Calculated properties

* B2 CoAl (111) surface, top layer Al, then Co: r²SCAN WF 4.68 eV
* rutile TiO₂, hydrogen-hydrogen pair (Hᵢ–Hᵢ): HSE06 (remark: sensitive to the host's soft mode) binding energy of the complex (energy released on pairing) for (Hᵢ-Hᵢ)⁺² formed from Hᵢ⁺¹ + Hᵢ⁺¹ 0.01 eV, binding energy of the complex (energy released on pairing) for (Hᵢ-Hᵢ)⁰ formed from Hᵢ⁰ + Hᵢ⁰ 0.03 eV
* intermetallic Mo₂RhIr (010) surface in Pmm2, orthorhombic, top layer MoRh, then MoIr and, on the other side, top layer MoIr, then MoRh: r²SCAN average surface energy 2.62 J m-2, mean direction-averaged surface stress (tensile positive) 2.4 N/m
* zinc-blende GaSb in F-43m, vacancy of Ga next to a vacancy of Sb: r²SCAN metastable (0/−1) level relative to the valence band maximum 0.28 eV, metastable (−1/−2) level relative to the valence band maximum 0.15 eV
* SrMn(SeO₃)₂ (010) surface in P2₁/c, monoclinic, top layer O, then a half-occupied layer of Se, O and SrO, from the bulk band edges: r2SCAN+U electron affinity (EA) 2.77 eV
* barium lanthanum tantalum oxide (Ba₂LaTaO₆) in C2/m, monoclinic, fluorine-for-oxygen substitution (F_O), crystallographic site 4i, (x, y, z) = (0.27, 0, 0.2): HSE06 (remark: further charges may be stable) (+1/0) level relative to the valence band maximum 5.10 eV, (+1/0) level's depth below the conduction band minimum 0.00 eV
* Nd₂O₂Se in P-3m1, trigonal, O_Se + Se_O antisite pair, charge: 0: r²SCAN defect formation energy E_form of a closely spaced antisite pair 3.75 eV
* Ni5Pt in C2/m, (110) surface, ending in half a plane of Ni over Ni, Ni and Pt: r²SCAN outward shift δz of outer Ni atoms with respect to mid-slab -0.21 angstrom
* strontium magnesium antimonide (SrMg₂Sb₂) in P-3m1, trigonal, manganese-for-magnesium substitution (Mn_Mg): r2SCAN+rVV10 with HSE06 band edges no. of unpaired electrons for defect charge 0 5
* NaVO₂F₂ in P2₁, monoclinic, magnesium-for-sodium substitution (Mg_Na), in the growth regime where the defect forms most readily: r2SCAN with HSE06 band edges (remark: further charges may be stable) formation energy (charge +1, Fermi level at VBM) -2.25 eV, formation energy (charge 0, Fermi level at VBM) 0.43 eV
* pyrochlore La₂Sn₂O₇, neutral oxygen-site vacancy (V_O), 48f (0.42, 0.12, 0.12), under oxygen-rich growth conditions: r²SCAN energy of formation 4.77 eV
* Sb2Te2S in R-3m, (0001) surface, ending in Te over Sb, from the bulk band edges: HSE06 valence band maximum below the vacuum level 4.77 eV
* CuAlSeS in I2₁2₁2₁, orthorhombic, ytterbium-for-copper substitution (Yb_Cu): r2SCAN with HSE06 band edges (remark: further charges may be stable) zero-phonon line for hole capture in charge state -1 2.30 eV, Franck-Condon shift dFC for capture of a hole by a center of charge -1 0.54 eV, mean phonon energy ħω for hole capture at q = -1 27 meV, classical nonradiative hole-trapping barrier (defect charge -1 before capture) 1.43 eV, free-to-bound emission peak (radiative hole capture, initial q = -1) 1.76 eV, 300 K emission peak width (FWHM) for capture of a VBM hole by the -1 charge state 0.41 eV
* cubic Y2O3 in Ia-3, Hf on Y's site next to N on O's site: r²SCAN (remark: Hf_Y–N_O(+5) may not be converged) (+5/+3) level relative to the valence band maximum 0.17 eV
* cubic Zr2C in Fd-3m: r²SCAN shortest Zr–C bond length 2.29 angstrom
* Cu2ScO4 in I41/a, (101) surface, ending in O over O and 3 Cu, from the bulk band edges: HSE06 electron affinity (EA) 6.40 eV